Computed values

Formula, Symmetry, Case, Method, Remark, Result
a free-standing (010) film of 10 cation layers cut from β (C2/m) Ga2O3, -, "indexed on a 12.2 × 3.0 × 5.8 Å cell, with 2 H2O taken up on each face per 69 Å² cell", r²SCAN+rVV10, not checked against measurements; sensitive to the arrangement of H, mean bond length of O bound to 2 cations (at the face with the lower vacuum level) 1.80 Å; mean Bader charge of O bound to 2 cations (at the face with the lower vacuum level) -1.21 e; mean bond length of O bound to 3 cations (at the face with the lower vacuum level) 1.94 Å; mean Bader charge of O bound to 3 cations (at the face with the lower vacuum level) -1.27 e; mean bond length of OH bound to 1 cation (at the face with the lower vacuum level) 1.82 Å; mean Bader charge of OH bound to 1 cation (at the face with the lower vacuum level) -0.65 e
amorphous In-Zn-O with In:Zn = 1:2, -, "In atom (with a share of the trapped electrons; neighbours O at 2.10, 2.14 and 2.15 Å; nearest metal Zn at 2.64 Å; 2.72 Å from the defect) at interstitial H (charge -1; as a hydroxyl; nearest metals Zn at 2.2 Å, Zn at 2.4 Å, Zn at 2.5 Å, In at 2.7 Å and In at 2.7 Å)", r²SCAN ΔSCF, "not checked against measurements; a learned potential made the glass; metals trap two of the electrons, and in HSE06 such forms are almost never as stable as charge +1; includes a lasting rearrangement of the glass; without the cell's charged background, about 0.2 eV higher per unit of positive charge", core-level In 3d binding-energy shift (relative to its element's mean in the defect-free film) 0.05 eV
amorphous In-Ga-Zn oxide (In:Ga:Zn = 3:1:1), -, "O atom (bonded to 2 In and 1 Ga at 1.81 to 2.18 Å), defect-free, quenched sample 6", LAK on r²SCAN geometries, such values missed their lab check; a learned potential made the glass, quadrupole coupling C_Q of ¹⁷O 4.42 MHz
α-quartz SiO₂, "P3₂21, #154", "Na-B pair (Naᵢ–B_Si), charge -1, spin 1/2, about C1 symmetry, nucleus: O with 2 Si at 1.61 to 1.71 Å, 1.71 Å from the atom with the most spin", hybrid DFT (HSE06), this charge is never the stable one, isotropic ¹⁷O hyperfine coupling a -119 MHz; axial ¹⁷O hyperfine coupling b (A∥ = a + 2b) -22.8 MHz; quadrupole coupling eQVzz/h of ¹⁷O -3.79 MHz; field-gradient asymmetry η 0.84; net spin on the atom (in its Voronoi cell) 0.148 electrons; net s spin on the atom (in its PAW sphere) 0.013 electrons
clean AlN(101̄0) slab, -, "C atom (in C9H24HfN3; bonded to 3 H and N; C-N 1.47 Å) of reacted Hf(NEtMe)4 (split into C9H24HfN3 (on Al and N) and C3H8N (on Al)), θ = 0.59 nm⁻²", HSE06 ΔSCF on r²SCAN+rVV10 geometries, "its lab check passed, but had no case like this; other products may be lower", "core-level C 1s binding energy (from the vacuum level of the adsorbate-free surface, calibrated to one measured line) 290.22 eV"
"Pca2₁ Hf₀.₅Zr₀.₅O₂ with 12.5% Tm on cation sites, compensated by vacancies on 3.12% of O sites", -, "zero stress, single Hf₁₄Zr₁₄Tm₄O₆₂ SQS cell, homogeneous polarization switching with polar and spacer layers interchanged", DFT-PBEsol, the same calculation in r2SCAN+rVV10 missed its lab check; real films switch at far lower fields, intrinsic coercive field from the path's steepest slope (forward) 5.8 MV/cm; intrinsic coercive field from the path's steepest slope (backward) 2.4 MV/cm
GeS₂ glass, -, "one H2O molecule, most favorable site in one cell, center to nearest glass atom 2.44 Å before insertion, shortest contact after insertion 1.91 Å for O–Ge", PBE0-D3(BJ) on r²SCAN+rVV10 geometries, not checked against measurements; a learned potential made the glass; bonds of the glass change, "solution energy (from the free gas, negative if bound) -0.61 eV"
gaseous AlCl(AsH3), -, name: (arsine)chloroaluminium, G0W0@ωB97X-D3(BJ)//ωB97X-D3(BJ), not checked against measurements, "binding energy of occupied level 2 (counted from the highest, with levels of like energy grouped) 10.6 eV; binding energy of occupied level 3 (counted from the highest, with levels of like energy grouped) 11.6 eV; binding energy of occupied level 4 (counted from the highest, with levels of like energy grouped) 11.7 eV; binding energy of occupied level 5 (counted from the highest, with levels of like energy grouped) 13.5 eV; binding energy of occupied level 6 (counted from the highest, with levels of like energy grouped) 13.8 eV; binding energy of occupied level 7 (counted from the highest, with levels of like energy grouped) 21.0 eV"
"hydroxylated anatase TiO2(001), with 4.7 terminal OH per nm²", -, "reaction (O)2Ti(NMe2)2* + H2O → (O)2Ti(NMe2)(OH)* + HNMe2 (co-reactant's ligand exchange; following O-H* + Ti(NMe2)4 → O-Ti(NMe2)3* + HNMe2 and then O-H* + O-Ti(NMe2)3* → (O)2Ti(NMe2)2* + HNMe2; the grafted Ti is bonded to two O of the surface), 1.28 nm² cell", r²SCAN+rVV10, the starting fragment isn't quite the equation's, length of the new Ti-O bond in the product 1.80 Å; length of the new H-O bond in the product 1.00 Å
rock-salt MgO, -, "vacancy-N pair (V_O–N_O), charge 0, spin 1/2, about C2v symmetry, nucleus: O with 6 Mg at 2.09 to 2.14 Å, 2.09 Å from the atom with the most spin", hybrid DFT (HSE06), -, isotropic ¹⁷O hyperfine coupling a -17.3 MHz; axial ¹⁷O hyperfine coupling b (A∥ = a + 2b) -3.23 MHz; quadrupole coupling eQVzz/h of ¹⁷O -0.50 MHz; field-gradient asymmetry η 0.83; net spin on the atom (in its Voronoi cell) 0.021 electrons; net s spin on the atom (in its PAW sphere) 0.002 electrons
N at the Σ7 (111) twist grain boundary in fcc Cu, -, "most stable site, one solute atom per 1.16 nm²", DFT (r2SCAN), -, shortest N-Cu distance from the solute 1.94 Å; Bader charge of the N solute -1.21 e; Voronoi volume of the N solute 7.7 Å³
amorphous Ga-Zn-O with Ga:Zn = 1:1, -, "O atom (bonded to 3 Ga; 2.82 Å from the defect) at interstitial H (charge -1; as a hydroxyl; nearest metals Zn at 2.4 Å, Zn at 2.5 Å, Ga at 2.6 Å, Zn at 2.7 Å and Ga at 2.9 Å)", DFT (r2SCAN), "not checked against measurements; a learned potential made the glass; metals trap two of the electrons; without the cell's charged background, about 0.2 eV higher per unit of positive charge; with the core hole its sign may differ", initial-state O 1s binding-energy shift (relative to its element's mean in the defect-free film) 0.15 eV; initial-state O 1s binding-energy shift (relative to the same atom without the defect) -0.60 eV
β-Si₃N₄(0001) with respective NH₂ and NH surface densities of 6.0 and 6.0 nm⁻², -, "reaction N-H* + Si2H6 → N-SiH2(SiH3)* + H2 (first ligand exchange), 1.50 nm² supercell", r²SCAN+rVV10, -, length of the new Si-N bond in the product 1.71 Å
SiC, "P6₃mc, #186", "Si-site Ga at the Si-core Frank partial dislocation of vacancy character, 4H polytype, b = 1/4[0001], ξ along ⟨11-20⟩, faulted (0001) plane, lowest-energy core among those searched, 12.3 Å line length per defect", HSE06 on r²SCAN geometries, "the same calculation in r2SCAN missed its lab check in Si; the clean core has a lower form, which was corrected for", "binding energy to the dislocation (positive if they attract, Fermi level at mid-gap, charge 0 at the core and -1 in the bulk) 1.15 eV; binding energy to the dislocation (positive if they attract, charge 0) 2.55 eV; binding energy to the dislocation (positive if they attract, charge -1) 0.77 eV"
the aqueous cleavage of the Ga-As bond of Ga(OH)2(H2O)-AsH2 (a cluster model of GaAs) by water, -, "3 further explicit waters, in pure water, hydrolysis", PBE0-D3(BJ)/SMD//B3LYP-D4, "this method missed its lab check; the change with temperature is unreliable; the metal has fewer neighbors than in many solids, so may react far more easily than its film; the metal may hold too few waters; ωB97M-V's barriers on metals are below measured ones", "log10 of the Eyring rate per bond in s⁻¹ (80 °C, in pure water) 2.8; log10 of the Eyring rate per bond in s⁻¹ (160 °C, in pure water) 2.9"
"Si–Si acid hydrolysis of SiHF₂-SiH₃ (silicon cluster model, aqueous, with H₃O⁺)", -, "with 3 extra explicit water molecules and 1 M etchant, via an associative route", r²SCAN-D4/SMD//B3LYP-D4, "this method missed its lab check; probably too high, as the hydronium must stay beside the bond", "Gibbs energy of the reactant complex relative to the separated reactants (25 °C) 34.3 kJ/mol; Gibbs energy of the first transition state relative to the separated reactants (Si-O forms and H transfer, 25 °C) 105.9 kJ/mol; Gibbs energy of the intermediate relative to the separated reactants (adduct, 25 °C) 66.3 kJ/mol; Gibbs energy of the second transition state relative to the separated reactants (Si-Si breaks and H transfer, 25 °C) 139.9 kJ/mol; Gibbs energy of the product complex relative to the separated reactants (25 °C) -73.7 kJ/mol"
reactant complex of the gas-phase abstraction Mo((CH3)3CN)2(N(CH3)2)2 + OH → Mo((CH3)3CN)2(CH3NCH2)(N(CH3)2) + H2O, -, spin multiplicity 2, ωB97X-D3(BJ), -, entropy at 298 K and 1 bar relative to the separated reactants -148.4 J/(mol K); Mo-O distance (additional bond between the two reactants) 2.01 Å; Mo-O Mayer bond order (additional bond between the two reactants) 0.83; total Hirshfeld charge on the first reactant's atoms 0.31 e; net spin population on the first reactant's atoms 0.98
Al3Ir, P63/mmc, "free-standing 0.79 nm diameter [10-10] nanowire, 24 atoms per repeat, as Al18Ir6", PBEsol on rescaled r²SCAN geometries, -, density of states at the Fermi level 0.461 states/(eV atom)
TiAlN2, I41/amd, "interstitial P, most stable site, P taken from P2 gas", RPBE on rescaled r²SCAN geometries, "not checked against measurements; the small cell strains the interstitial, raising its energy", solution energy (without zero-point energy) 6.27 eV; solution energy (with zero-point energy from r2SCAN) 6.33 eV
an interstitial N2 molecule in amorphous In-Ga-Zn oxide (In:Ga:Zn = 2:1:2), -, mean over sites beside voids, hybrid DFT (HSE06), a learned potential made the glass; not checked against measurements; a lower hop is often missed; one hop doesn't show how mobile it is, "lowest single-hop barrier (charge 0, N2 moves to another place) 1.34 eV"
interstitial H near the interface of amorphous Al2O3 on ZnO(11-20), -, "d = 0.8 Å from interface 1 into ZnO, 1 O bond(s) for q = +1, 2 Zn bond(s) for q = -1", hybrid DFT (HSE06), one site in one model; one charge is only metastable; not converged with the cell's size; its depth differs with its charge; this method missed its lab check, transition level above valence band of ZnO (+1/0) 5.13 eV; transition level below conduction band of ZnO (+1/0) -2.61 eV; transition level above valence band of amorphous Al2O3 (+1/0) 4.86 eV; transition level below conduction band of amorphous Al2O3 (+1/0) 0.58 eV; transition level above valence band of ZnO (+1/-1) 3.25 eV; transition level below conduction band of ZnO (+1/-1) -0.73 eV
the reaction cyclo[CH2CH2CH2CH2CH2]* → cyclo[CH2CH2CH2CH2CH]* + H* on Mo/Si-terminated tetragonal MoSi2(110), -, -, optB88-vdW//rev-vdW-DF2, not checked against measurements, reaction energy (each species adsorbed separately) 0.36 eV
EtCpH adsorbed on Rh(100), -, EtCpH: 1-ethylcyclopentadiene, detailed balance with unit sticking on r²SCAN+rVV10//rev-vdW-DF2, the same calculation in rev-vdW-DF2 missed its lab check on binding energies, log10 of the desorption rate constant in s⁻¹ (200 °C) -14.4; log10 of the desorption rate constant in s⁻¹ (300 °C) -8.6; log10 of the desorption rate constant in s⁻¹ (400 °C) -4.6
amorphous Ga-Zn-O with Ga:Zn = 2:1, -, "Zn atom (bonded to 4 O at 1.93 to 2.00 Å), melt-quench model no. 3, without defects", r²SCAN with semicore states, such values missed their lab check; a learned potential made the glass, quadrupole coupling C_Q of ⁶⁷Zn -13.0 MHz